ordered Hf₀.₇₅Zr₀.₂₅S₁.₂₅Te₀.₇₅ (space group Pm), point defect V_Te (q = 0) (next to 1 Hf and 2 Zr), 24-atom cell
functional: DFT (r2SCAN)
remark: doubtful: the moment doesn't fit the electron count, so bands are partly filled on this k-mesh
total spin magnetic moment of the cell: 1.768 Bohr magnetons
maximum site-projected spin moment: 0.331 Bohr magnetons

FeSr₂O₃F (space group I4mm), point defect V_O (q = 0) (next to 1 Fe), 28-atom cell
functional: hybrid DFT (HSE06)
mean radial displacement of the defect's first coordination shell (positive outward): 0.064 angstrom
greatest distance moved by any host atom: 0.123 angstrom

Ga₄In₂P₅As (space group R3), point defect S_P (next to 4 Ga), 1 in 10
functional: hybrid DFT (HSE06)
remark: doubtful: it includes the strain energy of another functional's geometry
substitution energy E_sub: 0.86 eV

BiAu(10-10) slab (space group P6₃/mmc), 7.9 Å film
functional: hybrid DFT (HSE06)
computed VBM–CBM gap: 0.00 eV

Al₃Pt₅ (space group Pbam), point defect Ir_Pt (next to 5 Al and 7 Pt), 1 in 20
functional: hybrid DFT (HSE06)
D(E) averaged from about 0.4 eV below to about 0.4 eV above EF: 0.200 states/eV per atom

lithium aluminum ditelluride(110) slab (space group I-42d), 11.2 Å film
functional: DFT (r2SCAN)
conduction band minimum below the vacuum level: 3.44 eV

Cu₄Hf₃Ge₂ (space group P-62m)
functional: DFT (r2SCAN)
D(E) averaged from about 0.4 eV below to about 0.4 eV above EF: 0.308 states/eV per atom

SrAu2SnSe4 (space group I222), (010) surface, 11.8 Å film
functional: HSE12s
computed minimum direct energy gap: 1.456 eV

ScMgS₂(10-10) slab (space group R-3m), 10.4 Å film
functional: DFT (PBEsol)
electron work function: 4.15 eV

MoVTa(100) slab (space group P4/nmm), 7.8 Å film
functional: DFT (PBEsol)
electron work function: 4.01 eV

CsAsH₂(010) slab (space group Cm), 14.8 Å film
functional: DFT (r2SCAN)
surface energy: 0.17 J m⁻²

LaPd6Te2 (space group I4mm)
functional: DFT (PBEsol)
compression modulus: 104 GPa

SnCa₂Ba(001) slab (space group Cmcm), 13.5 Å film
functional: DFT (r2SCAN)
electron work function: 2.39 eV

Ga₃Co₂FeZr₃ (space group P-62m)
functional: WC
D(E) averaged from about 0.4 eV below to about 0.4 eV above EF: 0.793 states/eV per atom
spin polarization near EF: -8.03 %
maximum site-projected spin moment: 0.881 Bohr magnetons

montroydite (mercury oxide) (space group Pnma)
functional: RS-DDH
computed largest gap near EF: 2.575 eV
computed E_LUMO − E_HOMO: 2.575 eV
measured: band gap 2.2 eV

ZrHfCN (space group I-4m2), point defect B_C, 1 in 8
functional: DFT (PBEsol)
substitution energy E_sub: 0.80 eV